MoTi (Pm-3m, No. 221), (1 1 0) surface, 11.1 Å slab by WC (remark: doubtful: it includes the strain energy of another functional's geometry) => specific surface energy 2.42 J m-2
MgTe (P6422), (10-10) surface, 10.3 Å film by DFT-PBE => specific surface energy 0.33 J m-2
In3P2As (P3m1, No. 156), (11-20) surface, 10.5 Å slab by DFT (LDA) (remark: doubtful: it includes the strain energy of another functional's geometry) => specific surface energy 0.72 J m-2
NbW2 (Cmmm, No. 65), (0 1 0) surface, 9.1 Å slab by RPBE (remark: doubtful: it includes the strain energy of another functional's geometry) => specific surface energy 2.70 J m-2
tetrataenite (NiFe), (1 1 0) surface, 8.7 Å slab by DFT-PBEsol => specific surface energy 2.79 J m-2
MnGaGe (P4/nmm, No. 129), (1 0 0) surface, 3.9 Å slab by DFT-PBE => specific surface energy 1.11 J m-2
PbSiGe2 (P3m1, No. 156), (11-20) surface, 4.2 Å slab by DFT-PBE => specific surface energy 0.56 J m-2
ordered Ga0.5Al0.5Sb (P3m1, No. 156), (11-20) surface, 4.3 Å slab by DFT-PBEsol => specific surface energy 0.49 J m-2
B20 nickel monosilicide (P2_13, No. 198), (0 0 1) surface, 8.9 Å slab by PET-OMat-S (machine-learned potential) => specific surface energy 0.84 J m-2
In2AlAs2Sb (Imm2), (010) surface, 6.5 Å film by SevenNet-0+D3(BJ) (machine-learned potential) => specific surface energy 0.63 J m-2
Cr2SbTe (P-6m2, No. 187), (11-20) surface, 6.0 Å slab by DFT-PBEsol => specific surface energy 1.03 J m-2
chalcopyrite CGSe, (1 1 0) surface, 6.0 Å slab by PET-MAD-S 1.6+D3(BJ) (machine-learned potential) => specific surface energy 0.58 J m-2
ordered Hf0.5Ti0.5O2 (P2_1, No. 4), (1 0 0) surface, 4.9 Å slab by DFT-PBEsol => specific surface energy 1.32 J m-2
titanium monoaluminide (TiAl) (C2/m, No. 12), (0 0 1) surface, 8.6 Å slab by EAM (force field) => specific surface energy 1.19 J m-2
ordered Zr0.5Ti0.5Si2 (F222, No. 22), (1 1 0) surface, 8.5 Å slab by DFT-PBEsol => specific surface energy 2.26 J m-2
KLuF4 (R-3m), (11-20) surface, 7.7 Å film by optB88-vdW (remark: doubtful: it includes the strain energy of another functional's geometry) => specific surface energy 0.52 J m-2